Relaxed structures from a DFT study of Pd on Al's site in InAl3As4 (P-43m)

They can include metastable forms and reference structures, such as a clean host or a free molecule. Learned potentials proposed many of the starting structures, and made any amorphous part.

A periodic cell (Al17As24In6Pd, charge -1, net moment 2 μB), relaxed in DD-RSH-CAM:
48
Lattice="-5.7807 -5.7807 5.7807 -5.7807 5.7807 5.7807 -5.7807 0 -11.5614" pbc="T T T"
As -7.299 -1.481 -10.032
As -7.384 1.532 -7.3
As -10.072 -1.531 -7.247
In -5.796 0.061 -5.858
Al -8.621 -2.909 -5.779
Al -8.724 2.871 -5.779
In -11.545 -5.719 -5.707
In -11.601 -0.069 -5.711
As -9.962 -4.248 -4.256
As -7.243 -1.478 -4.305
As -10.08 1.485 -4.26
Pd -11.566 -2.94 -2.893
Al -8.643 0 -2.897
Al -2.891 0.008 -2.889
Al -11.564 2.889 -2.89
As -9.984 -1.548 -1.561
As -7.25 -4.282 -1.509
As -4.273 -1.506 -1.509
As -13.048 1.487 -1.52
As -7.274 1.527 -1.519
As -10.044 4.296 -1.53
In -11.521 -0.069 -0.077
Al -8.639 -2.882 -0.016
In -5.797 -0.001 -0.008
Al -8.678 2.903 -0.014
As -10.04 -4.276 1.477
As -13.052 -1.527 1.465
As -7.284 -1.499 1.52
As -10.059 1.49 1.474
As -4.315 1.5 1.512
As -7.289 4.278 1.507
Al -11.548 -2.89 2.858
Al -5.8 -2.889 2.921
Al -14.401 -0.004 2.857
Al -8.673 0.016 2.892
Al -2.943 -0.003 2.924
Al -11.55 2.892 2.866
Al -5.799 2.892 2.915
As -7.304 -4.274 4.306
As -10.061 -1.504 4.259
As -7.287 1.492 4.31
As -4.321 4.299 4.304
Al -8.705 -2.88 5.8
In -11.544 -0.002 5.786
Al -8.668 2.905 5.798
As -7.361 -1.54 7.34
As -10.072 1.528 7.301
Al -8.704 0.001 8.678

A periodic cell (Al17As24In6Pd, charge -2, net moment 1 μB), relaxed in DD-RSH-CAM:
48
Lattice="-5.7807 -5.7807 5.7807 -5.7807 5.7807 5.7807 -5.7807 0 -11.5614" pbc="T T T"
As -7.289 -1.449 -10.028
Al -8.674 0.059 -8.598
As -10.038 -1.508 -7.256
As -7.355 1.595 -7.247
Al -8.616 -2.935 -5.8
In -5.856 0.062 -5.813
In -11.503 -5.718 -5.732
Al -8.743 2.845 -5.74
As -10.006 -4.184 -4.294
As -7.279 -1.502 -4.265
As -10.104 1.464 -4.22
Pd -11.574 -2.882 -2.882
Al -5.796 -2.879 -2.871
Al -2.9 0.014 -2.88
Al -11.572 2.898 -2.88
Al -8.698 -0.049 -2.829
As -7.3 -4.261 -1.48
As -9.999 -1.583 -1.459
As -4.281 -1.492 -1.482
As -13.038 1.464 -1.54
As -7.301 1.532 -1.513
As -10.071 4.331 -1.515
In -11.521 -0.068 -0.038
In -5.808 0.022 0.013
Al -8.704 2.919 -0.012
Al -8.64 -2.845 0.061
As -10.061 -4.281 1.503
As -13.101 -1.503 1.491
As -10.086 1.526 1.502
As -4.284 1.519 1.503
As -7.299 4.29 1.501
As -7.259 -1.481 1.578
Al -11.591 -2.879 2.85
Al -14.468 0.06 2.836
Al -5.772 -2.88 2.948
Al -8.682 0.05 2.901
Al -5.788 2.903 2.893
As -10.101 -1.485 4.224
As -7.301 -4.279 4.299
As -7.277 1.525 4.299
As -4.299 4.276 4.286
Al -8.722 -2.847 5.744
In -5.833 -0.067 5.832
In -11.553 0.022 5.784
Al -8.658 2.919 5.814
As -7.36 -1.579 7.256
As -10.06 1.53 7.313
Al -8.663 -0.049 8.629

A periodic cell (Al17As24In6Pd, charge -3), relaxed in DD-RSH-CAM:
48
Lattice="-5.7807 -5.7807 5.7807 -5.7807 5.7807 5.7807 -5.7807 0 -11.5614" pbc="T T T"
As -7.292 -1.465 -10.033
Al -8.686 0.004 -8.567
As -7.307 1.528 -7.315
As -10.076 -1.54 -7.223
In -5.885 0.021 -5.809
Al -8.68 2.803 -5.81
Al -8.683 -2.977 -5.73
As -10.057 -4.252 -4.225
As -13.094 -1.521 -4.239
As -7.312 -1.516 -4.235
As -10.08 1.496 -4.245
Pd -11.572 -2.884 -2.877
Al -5.815 -2.877 -2.858
Al -2.9 0.03 -2.881
Al -11.573 2.883 -2.881
Al -8.694 -0.002 -2.814
As -7.327 -4.271 -1.493
As -10.04 -1.522 -1.524
As -4.288 -1.483 -1.486
As -13.062 1.495 -1.515
As -7.268 1.563 -1.502
As -10.069 4.312 -1.51
Al -8.695 -2.806 -0.003
In -17.254 0.021 0.044
In -11.513 -0.039 -0.048
In -5.8 0.032 0.026
Al -8.699 2.922 -0.002
As -10.059 -4.286 1.474
As -13.065 -1.538 1.461
As -10.09 1.546 1.521
As -4.257 1.511 1.514
As -7.292 4.3 1.504
As -7.286 -1.484 1.56
Al -11.553 -2.873 2.845
Al -14.458 0.003 2.804
Al -8.682 0.059 2.901
Al -5.769 2.904 2.88
Al -5.808 -2.875 2.955
As -10.072 -1.487 4.244
As -7.302 -4.286 4.326
As -7.274 1.547 4.279
Al -8.663 -2.808 5.806
In -11.561 0.031 5.77
In -5.845 -0.038 5.842
Al -8.663 2.922 5.805
As -10.093 1.558 7.302
Al -8.664 -0.003 8.613
As -10.047 -1.517 10.035

A periodic cell (Al17As24In6Pd, charge -2, net moment 1 μB), relaxed in DD-RSH-CAM:
48
Lattice="-5.7807 -5.7807 5.7807 -5.7807 5.7807 5.7807 -5.7807 0 -11.5614" pbc="T T T"
As -7.287 -1.461 -10.032
Al -8.666 0.055 -8.604
As -10.035 -1.509 -7.262
As -7.342 1.593 -7.258
Al -8.627 -2.939 -5.792
In -5.853 0.056 -5.817
Al -8.736 2.841 -5.75
In -11.507 -5.721 -5.73
As -10.02 -4.185 -4.281
As -7.278 -1.501 -4.272
As -10.1 1.463 -4.228
Al -5.795 -2.879 -2.877
Pd -11.575 -2.832 -2.884
Al -2.904 0.011 -2.882
Al -11.572 2.889 -2.881
Al -5.816 2.901 -2.925
Al -8.697 -0.052 -2.834
As -7.29 -4.269 -1.485
As -4.286 -1.494 -1.484
As -13.047 1.464 -1.538
As -7.303 1.522 -1.51
As -10.073 4.318 -1.513
As -9.986 -1.581 -1.447
In -11.529 -0.07 -0.04
In -5.807 0.017 0.013
Al -8.7 2.915 -0.01
Al -8.634 -2.862 0.062
As -10.068 -4.28 1.508
As -13.105 -1.504 1.493
As -10.088 1.521 1.497
As -4.291 1.511 1.504
As -7.299 4.29 1.502
As -7.262 -1.483 1.575
Al -14.475 0.055 2.841
Al -5.771 -2.881 2.943
Al -8.68 0.05 2.899
Al -5.791 2.901 2.892
As -10.1 -1.485 4.221
As -7.3 -4.282 4.291
As -7.277 1.524 4.303
As -4.308 4.275 4.289
Al -8.729 -2.861 5.738
In -5.829 -0.069 5.828
In -11.555 0.014 5.781
Al -8.665 2.917 5.812
As -7.376 -1.573 7.241
As -10.064 1.522 7.308
Al -8.67 -0.052 8.632

A periodic cell (Al17As24In6Pd, charge +3), relaxed in DD-RSH-CAM:
48
Lattice="-5.7807 -5.7807 5.7807 -5.7807 5.7807 5.7807 -5.7807 0 -11.5614" pbc="T T T"
In -5.849 0.072 -11.481
As -7.299 -1.511 -10.03
As -10.077 -1.504 -7.261
As -7.378 1.573 -7.341
As -10.103 4.325 -7.22
Al -8.623 -2.814 -5.795
In -5.707 0.07 -5.844
In -11.57 -0.05 -5.724
Al -8.72 2.963 -5.741
As -7.24 -1.454 -4.315
As -10.076 1.5 -4.277
As -9.988 -4.182 -4.175
As -13.147 -1.598 -4.166
Al -8.61 0.046 -2.964
Pd -11.567 -2.896 -2.857
Al -2.886 -0.021 -2.884
Al -11.564 2.896 -2.878
Al -14.504 0.033 -2.796
As -9.961 -1.598 -1.595
As -7.222 -4.262 -1.512
As -4.261 -1.524 -1.509
As -13.056 1.506 -1.479
As -7.284 1.515 -1.504
As -10.042 4.265 -1.508
Al -8.6 -2.968 0.041
In -11.553 -0.051 -0.044
In -5.79 -0.037 -0.027
Al -8.66 2.883 0.011
As -10.042 -4.27 1.526
As -13.051 -1.496 1.506
As -7.286 -1.504 1.514
As -10.031 1.456 1.472
As -4.338 1.523 1.53
As -7.289 4.258 1.525
Al -2.953 -0.024 2.831
Al -11.525 2.888 2.839
Al -11.55 -2.892 2.898
Al -5.787 -2.899 2.896
Al -8.666 -0.016 2.899
Al -14.396 -0.019 2.969
Al -5.819 2.893 2.961
As -7.298 -4.267 4.277
As -10.049 -1.504 4.28
As -7.306 1.459 4.329
Al -8.734 -2.961 5.76
In -11.544 -0.034 5.818
Al -8.678 2.879 5.794
As -10.051 1.506 7.304

A periodic cell (Al17As24In6Pd, charge -1), relaxed in DD-RSH-CAM:
48
Lattice="-5.7807 -5.7807 5.7807 -5.7807 5.7807 5.7807 -5.7807 0 -11.5614" pbc="T T T"
As -7.274 -1.437 -10.027
Al -8.652 0.112 -8.641
As -9.991 -1.48 -7.29
As -7.37 1.691 -7.225
Al -8.553 -2.902 -5.867
In -5.818 0.108 -5.841
In -11.523 -5.672 -5.725
In -11.6 -0.122 -5.732
Al -8.79 2.882 -5.693
As -9.974 -4.089 -4.334
As -7.241 -1.49 -4.312
As -10.114 1.422 -4.218
Pd -11.566 -2.899 -2.891
Al -8.7 -0.108 -2.861
Al -2.892 -0.016 -2.89
Al -11.563 2.894 -2.892
Al -5.841 2.888 -2.931
As -13.009 1.424 -1.564
As -7.259 -4.26 -1.482
As -4.266 -1.519 -1.489
As -7.33 1.488 -1.531
As -10.07 4.34 -1.535
As -9.977 -1.69 -1.447
In -11.52 -0.121 -0.053
In -5.806 -0.001 -0.011
Al -8.703 2.908 -0.034
Al -8.59 -2.902 0.098
As -10.055 -4.282 1.526
As -13.131 -1.476 1.509
As -10.071 1.487 1.468
As -4.307 1.52 1.482
As -7.296 4.263 1.491
As -7.234 -1.496 1.575
Al -5.726 -2.89 2.93
Al -8.674 0.023 2.891
Al -14.474 0.112 2.859
Al -11.548 2.891 2.877
Al -5.8 2.889 2.906
As -10.112 -1.501 4.206
As -7.29 -4.281 4.256
As -7.277 1.485 4.316
As -4.323 4.288 4.312
Al -8.755 -2.903 5.685
In -11.539 -0.001 5.788
Al -8.643 2.907 5.819
As -7.369 -1.685 7.226
As -10.018 1.487 7.314
Al -8.646 -0.107 8.642

A periodic cell (Al17As24In6Pd, charge +1, net moment 2 μB), relaxed in DD-RSH-CAM:
48
Lattice="-5.7807 -5.7807 5.7807 -5.7807 5.7807 5.7807 -5.7807 0 -11.5614" pbc="T T T"
As -7.288 -1.477 -10.038
As -10.035 -1.489 -7.294
As -7.345 1.592 -7.261
Al -8.606 -2.855 -5.833
In -11.567 -0.055 -5.762
In -5.748 0.058 -5.818
Al -8.74 2.927 -5.726
As -10.009 -4.184 -4.292
As -7.246 -1.484 -4.313
As -10.088 1.471 -4.259
Pd -11.567 -2.893 -2.885
Al -14.467 -0.028 -2.856
Al -8.659 -0.027 -2.925
Al -2.892 -0.018 -2.891
Al -11.564 2.899 -2.891
Al -5.806 2.885 -2.896
As -7.241 -4.266 -1.489
As -10.002 -1.594 -1.495
As -4.266 -1.519 -1.502
As -13.041 1.475 -1.52
As -7.31 1.49 -1.517
As -10.055 4.299 -1.525
In -11.556 -0.053 -0.024
In -5.796 -0.018 -0.021
Al -8.678 2.894 -0.017
Al -8.611 -2.932 0.054
As -10.053 -4.271 1.523
As -13.091 -1.484 1.513
As -7.267 -1.502 1.525
As -10.047 1.481 1.475
As -4.322 1.515 1.49
As -7.295 4.265 1.502
Al -5.759 -2.896 2.895
Al -14.437 0.048 2.921
Al -8.672 -0.004 2.89
Al -2.907 0.047 2.86
Al -11.538 2.887 2.868
Al -5.809 2.886 2.913
As -7.293 -4.27 4.258
As -10.076 -1.505 4.252
As -7.298 1.479 4.308
As -4.319 4.293 4.311
Al -8.732 -2.931 5.728
In -5.812 -5.722 5.812
In -11.545 -0.019 5.797
Al -8.666 2.893 5.8
As -7.343 -1.591 7.277
As -10.036 1.489 7.298

A periodic cell (Al17As24In6Pd, charge +1), relaxed in DD-RSH-CAM:
48
Lattice="-5.7807 -5.7807 5.7807 -5.7807 5.7807 5.7807 -5.7807 0 -11.5614" pbc="T T T"
As -7.307 -1.478 -10.024
As -7.451 1.608 -7.356
As -10.061 -1.525 -7.252
In -5.74 0.131 -5.918
Al -8.57 -2.848 -5.8
Al -8.776 2.934 -5.756
In -11.582 -0.114 -5.68
In -11.601 -5.647 -5.649
As -7.194 -1.422 -4.355
As -10.091 1.48 -4.264
As -9.902 -4.168 -4.193
As -13.192 -1.595 -4.147
Al -8.603 0.023 -2.96
Pd -11.567 -2.938 -2.885
Al -2.891 -0.004 -2.89
Al -11.565 2.903 -2.891
As -9.933 -1.603 -1.634
As -7.195 -4.29 -1.506
As -4.264 -1.528 -1.521
As -13.039 1.484 -1.515
As -7.299 1.52 -1.524
As -10.036 4.298 -1.541
In -11.542 -0.114 -0.107
Al -8.597 -2.945 -0.013
In -5.81 -0.026 -0.039
Al -8.685 2.895 -0.009
As -10.057 1.44 1.446
As -10.038 -4.257 1.486
As -13.062 -1.522 1.472
As -7.292 -1.509 1.5
As -4.368 1.49 1.506
As -7.295 4.257 1.521
Al -11.531 2.889 2.832
Al -11.553 -2.896 2.88
Al -5.795 -2.893 2.899
Al -14.361 0.001 2.916
Al -8.673 -0.014 2.89
Al -2.982 0.001 2.865
Al -5.818 2.888 2.948
As -7.308 -4.254 4.297
As -10.051 -1.515 4.276
As -7.289 1.439 4.336
As -4.371 4.356 4.354
Al -8.746 -2.94 5.798
In -11.529 -0.027 5.813
Al -8.659 2.894 5.792
As -10.049 1.523 7.305
Al -8.743 0.024 8.739

A periodic cell (Al17As24In6Pd, net moment 3 μB), relaxed in DD-RSH-CAM:
48
Lattice="-5.7807 -5.7807 5.7807 -5.7807 5.7807 5.7807 -5.7807 0 -11.5614" pbc="T T T"
In -5.79 0.007 -11.547
As -7.313 1.495 -7.279
Al -8.664 -2.884 -5.779
In -11.569 -0.014 -5.769
In -5.769 0.006 -5.799
Al -8.681 2.894 -5.779
As -10.042 -4.277 -4.275
As -7.274 -1.498 -4.282
As -10.066 1.504 -4.276
Pd -11.568 -2.894 -2.884
Al -14.464 0.008 -2.874
Al -8.661 0.01 -2.908
Al -2.891 -0.001 -2.889
Al -11.565 2.892 -2.89
As -7.271 -4.283 -1.502
As -10.029 -1.506 -1.512
As -4.278 -1.505 -1.508
As -13.065 1.508 -1.502
As -7.282 1.51 -1.51
As -10.047 4.273 -1.511
Al -8.658 -2.899 0
In -11.555 -0.011 -0.019
In -5.79 -0.006 -0.006
Al -8.667 2.891 -0.002
As -10.05 -4.278 1.499
As -13.058 -1.507 1.496
As -7.289 -1.501 1.51
As -1.515 -1.504 1.51
As -10.055 1.502 1.496
As -4.295 1.501 1.505
As -7.286 4.279 1.505
Al -11.555 -2.892 2.881
Al -5.792 -2.894 2.897
Al -14.44 -0.002 2.892
Al -8.672 0.007 2.89
Al -2.908 -0.005 2.888
Al -11.56 2.887 2.885
Al -5.789 2.89 2.897
As -7.294 -4.276 4.284
As -10.054 -1.504 4.267
As -4.287 -1.514 4.284
As -7.291 1.503 4.286
As -4.287 4.279 4.283
Al -8.686 -2.898 5.783
In -11.552 -0.007 5.783
Al -8.678 2.893 5.784
As -7.312 -1.503 7.291
As -10.061 1.51 7.29
